Ag2 Hg1 Se3 Sn1 Te1 in Cm was studied in HSE06 with spin-orbit coupling, where its uniaxial spin fraction at the CB edge (HSE06) equals 99 %, its spin splitting at the bottom of the conduction band with the HSE06 hybrid functional equals 46 meV, its HSE06 band-gap energy (SOC included) equals 0.10 eV, its HSE06 share of the spin texture along one axis near the VBM equals 96 %, its VBM spin splitting (HSE06) equals 36 meV and its coefficient of the k-linear term in the valence-band-edge spin splitting calculated with HSE06 equals 2.64 eV Å.
Within HSE06 with spin-orbit coupling, Br3 Sb1 Zn3 in Pm is found to have a uniaxial spin fraction at the CB edge (HSE06) of 90 %, a spin splitting at the bottom of the conduction band with the HSE06 hybrid functional of 3 meV, a HSE06 band-gap energy (SOC included) of 1.53 eV, a HSE06 share of the spin texture along one axis near the VBM of 99 %, a VBM spin splitting (HSE06) of 5 meV and a coefficient of the k-linear term in the valence-band-edge spin splitting calculated with HSE06 of 0.42 eV Å.
Within HSE06 with spin-orbit coupling, Ga3AsTe2Se in Cm is found to have a uniaxial spin fraction at the CB edge (HSE06) of 54 %, a spin splitting at the bottom of the conduction band with the HSE06 hybrid functional of 17 meV, a HSE06 band-gap energy (SOC included) of 1.16 eV, a HSE06 share of the spin texture along one axis near the VBM of 93 %, a VBM spin splitting (HSE06) of 4 meV and a coefficient of the k-linear term in the valence-band-edge spin splitting calculated with HSE06 of 0.40 eV Å.
CuAu-ordered GaAlAs2 in P-4m2 was studied in HSE06 with spin-orbit coupling, where its uniaxial spin fraction at the CB edge (HSE06) equals 55 %, its spin splitting at the bottom of the conduction band with the HSE06 hybrid functional equals 0.000 meV, its HSE06 band-gap energy (SOC included) equals 1.77 eV, its VBM spin splitting (HSE06) equals 0.000 meV, its spin-orbit split-off energy Δ_SO (HSE06) equals 0.342 eV and its coefficient of the k-linear term in the valence-band-edge spin splitting calculated with HSE06 equals 0.005 eV Å.